Simulation summary

Compound	Symmetry	Theory	Fermi-level density of states [per eV per atom]
Ba5Mg18Si13	P-62m	r2SCAN	0.11
DyPtP	P-6m2	r2SCAN	0.36
Ti<sub>12</sub>Ga<sub>3</sub>Ge	Pmmm	r2SCAN	0.88
HfCoZn<sub>11</sub>	C2/m	r2SCAN	0.33
PtCuZn<sub>4</sub>	C2/m	r2SCAN	0.28
CaCoGa4	Pmma	r2SCAN	0.26
NiPt	P-6m2	r2SCAN	1.10
Er<sub>3</sub>Ir<sub>4</sub>Ge<sub>13</sub>	Pm-3n	r2SCAN	0.33
FeAl<sub>3</sub>Si<sub>2</sub>	I4cm	r2SCAN	0.19
MoCo<sub>8</sub>	I4/mmm	r2SCAN	0.98
Sc3Au4Zn2Ga2	P-3m1	r2SCAN	0.43
MgPd<sub>12</sub>Bi<sub>3</sub>	P4/mmm	r2SCAN	0.25
CeAg2Si2	#139	r2SCAN	0.28
BaAu<sub>3</sub>Ga<sub>4</sub>	P4/mmm	r2SCAN	0.37
La<sub>2</sub>NiIr<sub>3</sub>Si<sub>4</sub>	P-4m2	r2SCAN	0.59
Pd<sub>15</sub>CuZn<sub>4</sub>	P4/mmm	r2SCAN	1.02